Task: estimate the PBEsol result for the (11-20) surface plane of Al4CuNi2 in R3m (5.5 Å film).
Answer: work function 4.42 eV

Q: What does r²SCAN give for the (100) surface of ScPt2Zn in I-4m2 (3.8 Å film) (remark: doubtful)?
A: The work function is 3.53 eV.

Q: What does PBEsol give for the (11-20) surface of InSbSe2 in R-3m (10.4 Å film)?
A: The work function is 4.13 eV.

Q: What does r2SCAN+SOC give for the (110) surface plane of AlZr4 in I4/m (19.8 Å film)?
A: The work function is 3.35 eV.

Q: What does HSE06 give for the (010) surface plane of AgSr2 in C2/m (8.6 Å film)?
A: The work function is 2.62 eV.

Task: estimate the PBEsol result for a germanium-on-antimony substitution (site 4 of 6) in a sheet of Sb2SSeTe (1 in 18) (remark: doubtful).
Answer: work function 5.44 eV

Q: What does r2SCAN+rVV10+SOC give for the (110) surface plane of CuAu2Sc3 in P4/mmm (11.7 Å film)?
A: The work function is 3.79 eV.

Task: estimate the HSE06 result for the (101) surface plane of RhCaAsF in P4/nmm (10.8 Å film) (remark: doubtful).
Answer: work function 4.05 eV

Q: What does r²SCAN give for a thin (11-20)-oriented layer of TaLaSi3 (about 9 Å thick (on the ordered crystal's own axes), with Ge for the outermost Si)?
A: The work function is 4.32 eV.

Q: What does optB88-vdW give for the (11-20) surface plane of GaZnTa4C2 in P-6m2 (6.2 Å film)?
A: The work function is 3.98 eV.

Q: What does PBEsol give for the (0001) surface plane of elemental manganese in P6_3/mmc (4.0 Å film)?
A: The work function is 5.01 eV.
In the lab, Mn (I-43m) shows a work function of 3.76 eV (photoelectric).

Q: What does PBEsol give for the (11-20) surface plane of GaInV4C2 in P-6m2 (7.4 Å film)?
A: The work function is 3.86 eV.

Task: estimate the r²SCAN result for a thin (010)-oriented layer of Zn6HfSc5 (about 14 Å thick ({110} on the underlying cubic axes), with Zr for the outermost Sc).
Answer: work function 4.03 eV

Task: estimate the SOGGA result for a thin (100)-oriented layer of Zn2BaSb2 (about 13 Å thick (on the ordered crystal's own axes), with Cd for the outermost Zn).
Answer: work function 3.77 eV

Task: estimate the PBEsol result for the (110) surface plane of Zn4RhZr5 in P4/mmm (4.7 Å film).
Answer: work function 3.92 eV

Q: What does r2SCAN+D3(BJ) give for the (100) surface plane of InMg6Ba2 in C2/m (5.3 Å film)?
A: The work function is 2.79 eV.